Simulation summary

Calculations on a Si atom (bonded to 1 Si at 2.37 Å and 2 Ge at 2.40 to 2.57 Å; 1.9 Å from the defect's centre; 3.5 Å into the Si0.5Ge0.5 from the interface) at a Ge vacancy (charge -1; spin moment 1 μB; 2.1 Å into the Si0.5Ge0.5 from the interface) in a stack of pseudomorphic Si0.5Ge0.5 on Si(001) with HSE06 ΔSCF (remark: atoms' shifts narrowly missed their lab check; one small model of the interface; the mean of any spin-split line; the frozen core made Si's shifts 12% too large in test molecules) yield a Si 2p core-level shift relative to the mean binding energy inside defect-free Si0.5Ge0.5 of -0.02 eV.
Calculations on a Si atom (bonded to 4 O at 1.59 to 1.65 Å; 3.3 Å from the defect's centre; 2.0 Å into the amorphous SiO2 from the interface) at a Si dangling bond (backed by three C) (charge 0; spin moment 1 μB; 0.4 Å into the 4H-SiC from the interface) in a stack of 4H-SiC(1-100)/SiO2 interface structure with r2SCAN ΔSCF on HSE06 geometries (remark: atoms' shifts narrowly missed their lab check; one small model of the interface; the mean of any spin-split line; the frozen core made Si's shifts 12% too large in test molecules; includes this model's interface dipole) yield a Si 2p core-level shift (CLS) referenced to the average binding energy inside the 4H-SiC with the defect absent of 2.00 eV.
With HSE06 ΔSCF on r2SCAN geometries, we obtain for palladium replacing silicon in zincblende Si0.5Ge0.5 (F-43m) (an ordered alloy, charge +2, atom: Si with 4 Ge at 2.39 to 2.42 Å, 3.9 Å from the defect) (remark: such values missed their lab check; one k-point can split like atoms by about 0.3 eV; the frozen core may make Si's shifts 10 to 20% too large) a ΔBE(Si 2p) vs. defect-free bulk of 0.44 eV.
Calculations on a vacancy–scandium defect pair (Vac_{C}–Sc_{Si}) in 4H-SiC (P63mc) (4H polytype, charge +1, on the C site with 4 Si at 1.88 to 1.90 Å and the Si site with 4 C at 1.88 to 1.89 Å, atom: Si with 3 C at 1.83 to 1.86 Å, 2.0 Å from the defect) with PBEsol ΔSCF on r2SCAN geometries (remark: such values missed their lab check; the frozen core may make Si's shifts 10 to 20% too large) yield a Si 2p binding energy shift with respect to the corresponding site in the pristine bulk of 0.53 eV and a Si 2p core-level shift with respect to the site-averaged pristine bulk value of 0.51 eV.
With HSE06 ΔSCF, we obtain for a Si atom (bonded to 3 O at 1.61 to 1.65 Å and 1 Si at 2.58 Å; 1.4 Å from the defect's centre; 3.4 Å into the amorphous SiO2 from the interface) at an O vacancy (charge 0; 3.1 Å into the amorphous SiO2 from the interface) in a stack of amorphous ZrO2 on amorphous SiO2 (remark: atoms' shifts narrowly missed their lab check; one small model of the interface; the frozen core made Si's shifts 12% too large in test molecules) a Si 2p core-level shift with respect to the mean binding energy in the interior of a-SiO2 without the defect of -0.39 eV.